First-principles data

According to DFT-r2SCAN, Ca₂RuInN (P4/mmm, #123) has a bulk modulus B_0 of 84 GPa.
At the r2SCAN+rVV10 level, elpasolite Cs₂NaYBr₆ shows a bulk modulus B_0 of 21 GPa.
According to DFT-r2SCAN, CaLaAu₂Zn₂ (P-3m1, #164) has a bulk modulus B_0 of 62 GPa.
At the r2SCAN+rVV10 level, Ba₂Mn₂Bi₂O (P6₃/mmc, #194) shows a bulk modulus B_0 of 45 GPa.
According to DFT-r2SCAN, catangasite (Ca₃Ga₃TaSi₂O₁₄) has a bulk modulus B_0 of 113 GPa.
According to r2SCAN+U, Y2Cr2O7 (I41/a) has a bulk modulus B_0 of 209 GPa.
At the DFT-r2SCAN level, Rb₂Ni₃Se₄ (Fddd, #70) shows a bulk modulus B_0 of 25 GPa.
According to DFT-r2SCAN, La₈Ir₅Ag (I-4, #82) has a bulk modulus B_0 of 65 GPa.
At the DFT-r2SCAN level, GdRu₃B₂ (P6/mmm, #191) shows a bulk modulus B_0 of 230 GPa.
According to DFT-r2SCAN, PuPt2In7 (I4/mmm) has a bulk modulus B_0 of 74 GPa.
According to DFT-r2SCAN, ordered Sr₀.₅Ca₀.₅Ag₃ (Pmm2, #25) has a bulk modulus B_0 of 40 GPa.
At the DFT-r2SCAN level, MgRhCuIn (F-43m, #216) shows a bulk modulus B_0 of 123 GPa.